Calculated properties

According to r²SCAN, LaAsO<sub>3</sub> (P2<sub>1</sub>/m, No. 11) has a magnetic moment per atom of 0.00 μB/atom. According to PBE, Al<sub>2</sub>B<sub>2</sub>P<sub>2</sub>O<sub>11</sub> (Cm, No. 8) has a volume per atom of 22.1 Å³/atom. According to r²SCAN+rVV10, Cs3Fe2O4 (Immm) has a largest atomic magnetic moment of 3.28 Bohr magnetons, a magnetic polarization J of 0.00 T and an energy of the lowest non-ferromagnetic order relative to the ferromagnetic state of -178 meV per magnetic atom. At the PBE level, Mn<sub>5</sub>O<sub>5</sub>(OH)<sub>3</sub>Br<sub>2</sub> (Pm, No. 6) shows an E<sub>form</sub> of -1.32 eV/atom. According to r²SCAN+rVV10, Eu3Ga2F8 (I4/mmm) (remark: the magnetic order is undecided) has a magnetic moment per atom of 1.54 μB/atom. According to G0W0 from r²SCAN, ZnSO4 (Pnma) has a smallest vertical quasi-particle gap at the G₀W₀ level with an r²SCAN reference of 7.64 eV and a minimum direct gap minus fundamental gap from G0W0 on top of r2SCAN of 0.10 eV. At the PBEsol level, Hf<sub>9</sub>Ta<sub>3</sub>Re<sub>2</sub> (P6<sub>3</sub>/mmc, No. 194) shows an E<sub>form</sub> of -0.08 eV/atom. According to PBE0, potassium monofluorocarbonate (Pnma, No. 62) has a calculated direct band gap of 7.86 eV, a crystallographic density D<sub>x</sub> of 2.04 g/cm^3 and a decomposition energy ΔE<sub>d</sub> (compound minus competing phases) of 17 meV per atom. At the PBE level, Mg<sub>3</sub>Nb<sub>2</sub>O<sub>8</sub> (R-3m, No. 166) shows a volume per atom of 12.3 Å³/atom. At the r²SCAN level, Ti<sub>3</sub>N (Imma, No. 74) shows a volume per atom of 13.9 Å³/atom. At the r²SCAN level, KOsO<sub>4</sub> (I-4, No. 82) shows a volume per atom of 16.9 Å³/atom. According to r²SCAN+rVV10, Ti<sub>2</sub>Pt<sub>2</sub>BeSi (P4mm, No. 99) (spin-restricted) has a crystallographic density D<sub>x</sub> of 9.86 g/cm^3, an E<sub>coh</sub> of 5.80 eV/atom and a density of states at the Fermi level of 0.479 per eV per atom. According to PBE, CeNi<sub>5</sub>Si<sub>3</sub> (Cmcm, No. 63) has a largest atomic magnetic moment of 0.55 Bohr magnetons, a magnetic polarization J of 0.07 T, an unsigned degree of spin polarisation at E<sub>F</sub> of 47 % and an energy of the lowest non-ferromagnetic order relative to the ferromagnetic state of 2 meV per magnetic atom. According to r²SCAN, double perovskite LiLa<sub>2</sub>MoO<sub>6</sub> (remark: the magnetic order is undecided) has a largest atomic magnetic moment of 0.48 Bohr magnetons, a magnetic polarization J of 0.09 T and an energy of the lowest non-ferromagnetic order relative to the ferromagnetic state of 2 meV per magnetic atom. At the r²SCAN level, ScHf<sub>2</sub>NbAu<sub>2</sub> (P4/mmm, No. 123) shows a calculated band gap E<sub>g</sub> of 0.00 eV. At the r²SCAN level, VMnCo2 (Fm-3m) shows a crystallographic density D<sub>x</sub> of 7.82 g/cm^3, an E<sub>coh</sub> of 4.55 eV/atom and a density of states at the Fermi level of 0.656 per eV per atom. At the HSE06 level, Hf<sub>2</sub>SbO<sub>6</sub> (P-1, No. 2) shows a calculated band gap E<sub>g</sub> of 2.92 eV. At the r²SCAN level, Y<sub>3</sub>Cu<sub>2</sub>Zn<sub>2</sub>P<sub>5</sub> (R-3m, No. 166) shows a volume per atom of 18.6 Å³/atom. At the r²SCAN+rVV10 level, KSc<sub>2</sub>InS<sub>4</sub> (P2/m, No. 10) shows an E<sub>form</sub> of -1.79 eV/atom. At the r²SCAN linear response level, SmFeN<sub>2</sub> (P3<sub>1</sub>21, No. 152) shows a magnon band width W<sub>mag</sub> (linear-response method) of 354 meV, a Weiss temperature from linear-response exchange parameters of -2182 K and a magnon velocity from linear response of 117.6 km s⁻¹. According to PBE, SrZnB<sub>2</sub>O<sub>5</sub> (Ima2, No. 46) has a calculated direct band gap of 3.53 eV. At the PBE0 level, dolomite-type MgSn(BO<sub>3</sub>)<sub>2</sub> shows a calculated direct band gap of 6.77 eV, a calculated band gap with SOC of 6.67 eV, a crystallographic density D<sub>x</sub> of 4.52 g/cm^3 and a decomposition energy ΔE<sub>d</sub> (compound minus competing phases) of -7 meV per atom. According to r²SCAN+rVV10, NbI4 (Cmc21) has a calculated direct band gap of 0.52 eV. At the r²SCAN level, Ta<sub>3</sub>Mn<sub>3</sub>C (P4mm, No. 99) shows a volume per atom of 14.3 Å³/atom.